Simulation summary

Within rev-vdW-DF2//r2SCAN+rVV10, SiCl4 adsorbate on a bare silicon (100) substrate, p(2×2) buckled-dimer surface (coverage 0.85 per nm², reacted: split into SiCl3 (on Si) and Cl (on Si), 1 Si-Cl bond opened) (remark: the same calculation in r2SCAN+rVV10 missed its lab check; other products may be lower) is found to have a reactive adsorption energy from the gas (negative if exothermic) of -2.44 eV.
Within harmonic transition-state theory on rev-vdW-DF2, the decomposition of surface-bound CH3NC(CH3)NC to surface-bound CH2NC(CH3)NC and hydrogen adatom on Ru(0001) (remark: this method missed its lab check on barriers) is found to have a log10(k_f/s⁻¹) at 200 °C of 10.1, a log10(k_f/s⁻¹) at 300 °C of 10.6, a log10(k_f/s⁻¹) at 400 °C of 10.9 and a log10 of the reverse rate coefficient in s⁻¹ per surface site at 300 °C, for unit coverages of the reacting species of 6.5.
cyclo[CH2CH2CH2CH2CHCH] adsorbed on Si-terminated C49-TiSi2(021) (axes a < c < b) was studied in r2SCAN+rVV10//rev-vdW-DF2 (remark: the same calculation in rev-vdW-DF2 missed its lab check), where its adsorption energy (negative values indicate binding) equals -1.37 eV and its formation energy relative to CH4(g) and H2(g) equals 4.54 eV.
Cu_i in alpha-quartz SiO2 (lowest-energy configuration for each charge state) was studied in DD-r2SCAN (remark: the supercell may bias an open shell's anisotropy; not checked against measurements), where its change in formation energy per unit tensile biaxial strain in the (001) plane for charge state +2 with the Fermi level at the valence band maximum equals -24 meV/%, its strain sensitivity of the defect formation energy under [100] uniaxial tensile stress, signed minimum over orientations (q = +2, Fermi level at VBM) equals -30 meV/% and its maximum strain derivative of the defect formation energy over orientations, uniaxial tension along [100], charge state +2, Fermi level at the VBM equals 21 meV/%.
Within HSE06 ΔSCF on r2SCAN+rVV10 geometries, a surface Hf atom (bonded to 6 O, and to F of the adsorbate; 1.6 Å below the adsorbate-free surface's top heavy atom; one of 2 alike) beside intact adsorbed ClF3 on hydroxyl-covered monoclinic HfO2(-111) with OH densities of 2.3 nm⁻² (terminal) and 2.3 nm⁻² (bridging) (areal coverage of 0.76 per square nanometer) (remark: its lab check passed, but had no case like this; partly dissociated, with a bond stretched by over 18%; at best metastable, as a reacted form is lower; less sure for a transition metal in a compound) is found to have a XPS chemical shift of Hf 4f7/2 from the substrate component of 0.24 eV.
Sc substituting for Al at the 180° domain wall on (21-30) in wurtzite AlN (IDB*, 1 kink/2½ cells, kinks shift with the DW step, ε_biaxial = -2% ⊥ polar axis, q = 0, 1 defect/81 Å² of DW) was studied in LDA on r2SCAN+rVV10 geometries (remark: not checked against measurements), where its migration barrier for the domain-wall step through the defect, easier direction equals 1.035 eV, its domain-wall step barrier through the defect, harder direction equals 1.049 eV, its overall energy barrier for the domain wall to pass the defect, easier direction equals 1.302 eV, its highest overall energy barrier for domain-wall motion past the defect in the harder direction equals 1.318 eV and its barrier to domain-wall motion in the defect-free reference, same wall area equals 1.209 eV.
A nearest-neighbor C_O–Ga_i pair in β-Ga2O3 in C2/m (charge +3, on the Ga site with 4 O at 1.84 to 1.87 Å and the O site with 3 Ga at 1.84 to 1.94 Å, atom: C with 1 O at 1.56 Å and 3 Ga at 1.91 to 2.01 Å, part of the defect) was studied in r2SCAN, where its net Bader charge on C in the ground state equals -0.72 e.
An O atom (neighbours Ga at 1.84 Å (which has 3 O), Zn at 1.92 Å (4 O), In at 2.08 Å (5 O); 2.85 Å from the defect) at an O vacancy (charge +1; the missing O was bonded to 2 In and 1 Ga; nearest metals In at 1.8 Å, Ga at 2.0 Å, Zn at 3.0 Å, In at 3.1 Å and Ga at 3.4 Å) in InGaZnO4 in a low-density amorphous state at 4.75 g/cm³ was studied in LAK on r2SCAN geometries (remark: not checked against measurements; a learned potential made the glass; this form is never the stable one in HSE06), where its one-third of the trace of the ¹⁷O hyperfine tensor equals -36.0 MHz, its smallest-magnitude ¹⁷O A-tensor principal component equals -23.9 MHz, its principal ¹⁷O HFCC (middle in magnitude) equals -24.3 MHz and its oxygen-17 principal hyperfine parameter A of largest magnitude equals -59.8 MHz.
the gas-phase reaction TiCp2Me2 + SiH4 → TiCp2HMe + SiH3Me was studied in r2SCAN-D4//PBE0-D3(BJ) (remark: not checked against measurements), where its single-step enthalpy of the transition state relative to separated reactants at 298 K equals 111.5 kJ mol⁻¹.
a single Cu adatom at a close-packed step of Ir(100) was studied in transition-state theory on r2SCAN+rVV10 (remark: this method missed its lab check on barriers), where its hopping rate per path for step descent at 25 °C equals 0.00020 s⁻¹, its hopping rate per path for step descent at 100 °C equals 0.37 s⁻¹, its hopping rate per path for step descent at 250 °C equals 2000 s⁻¹ and its hopping rate per path for step descent at 400 °C equals 230000 s⁻¹.
An O atom (in C5HF6O2; bonded to C, and to Zr of the surface; one of 2 alike) of reacted hexafluoroacetylacetone (enol) (split into C5HF6O2 (on Zr) and H (on O)) on monoclinic ZrO2(-111) hydroxylated to 4.5 bridged OH groups/nm² (areal coverage of 0.75 per square nanometer) was studied in PBEsol ΔSCF on r2SCAN+rVV10 geometries (remark: not checked against measurements; other products may be lower; less sure, as electrons probably drifted into a level that the hole pulls down), where its core-level O 1s binding-energy shift (relative to O bonded to C in gaseous Hhfac) equals -1.97 eV.
Within a mean-field microkinetic model on rev-vdW-DF2 (worse than guessing on published processes), plasma-free ALD of Mo metal on Mo(110) by successive pulses of Mo(CH2CHCHCH2)3, HI and H2 (doses: 10 Pa for 2 s then 100 Pa for 10 s then 100 Pa for 10 s, with 5 s purges) (remark: this model missed its lab check; the precursor already loosens a ligand as it lands; the model has no sink for the precursor's carbon, so any that stays limits growth; no growth of Mo, with solid MoC favoured; that may be false, as this functional puts deposition too far uphill) is found to have a net Mo deposition per ALD cycle at 100 °C of 0.00 atoms/nm² and a net Mo deposition per ALD cycle at 200 °C of 0.00 atoms/nm².
Within RPBE//rev-vdW-DF2, the decomposition of surface-bound SiCHCH2 to surface-bound CH2CH and silicon adatom on Cu(111) (remark: the saddle has no imaginary mode on a rigid slab) is found to have an E_TS − E_IS, with the adsorbed reactant as initial state of 1.40 eV.
LuCuAs2 in P4/nmm (geometry optimized at the r²SCAN level) was studied in r2SCAN + Boltzmann transport with a constant relaxation time (remark: this method missed its lab check on Hall coefficients for a constant mean free path; the mean Hall coefficient's sign depends on the scattering that is assumed; so anisotropic that a polycrystal's value can lie far from the mean), where its low-field Hall coefficient R_0 for H ∥ a at T = 295 K equals -11.4 ×10⁻¹⁰ m³/C, its low-field ordinary R_H (295 K, H ∥ c) equals 0.310 ×10⁻¹⁰ m³/C and its direction-averaged ordinary low-field Hall coefficient R_H at 295 K (negative for electrons) equals -7.50 ×10⁻¹⁰ m³/C.
Rh(CH2CHCH2)3 adsorbed on Rh(111) precovered with 10.2 O per nm² (1.57 nm² cell) was studied in RPBE//rev-vdW-DF2 (remark: the same calculation in rev-vdW-DF2 missed its lab check on clean surfaces; it may split as it lands), where its ΔΔE_ads vs. clean surface (positive = weaker binding) equals 0.34 eV.
Within HSE06 ΔSCF on r2SCAN geometries, Ni_i in α-Al2O3 in R-3c (charge 0, atom: Al with 5 O at 1.77 to 2.05 Å and 1 Ni at 2.15 Å, 2.2 Å from the defect) (remark: such values missed their lab check, which had only other elements) is found to have a ΔBE(Al 2p) vs. defect-free bulk of -0.52 eV.